Simulation summary

r²SCAN+rVV10 predicts that zinc-blende InSb [F-43m] has a computed smallest direct gap of 0.11 eV. Experiment gives it a band gap of 0.17 eV (ZnS type, 298 K). r²SCAN+rVV10 gives Th(PO2Cl2)(PO4) [P21/c] an E_f of -2.67 eV per atom. DFT-HSE06 gives Ba3Si2O7 [C2/m] a computed smallest direct gap of 5.98 eV, a ρ_calc of 5.03 g/cm^3 and an E_compound − E_competing phases of 71 meV/atom. DFT-PBE predicts that TaCr2 [Fd-3m] has a ρ_calc of 11.37 g/cm^3, an E_compound − E_competing phases of -119 meV/atom, an E_coh per atom of 5.58 eV per atom and a total density of states (TDOS) at E_F of 0.97 per eV per atom. In experiments on TaCr2 (C14, P63/mmc), the density is 11.2 g/cm³.